Task: estimate the DFT (r2SCAN) result for Ca2MnSe3 in Cmcm, No. 63 (FM).
Answer: formation enthalpy -1.75 eV atom⁻¹

Task: estimate the RPA@r2SCAN result for Sn2ZnO2Cl2 in C2/m, No. 12.
Answer: formation enthalpy -1.41 eV atom⁻¹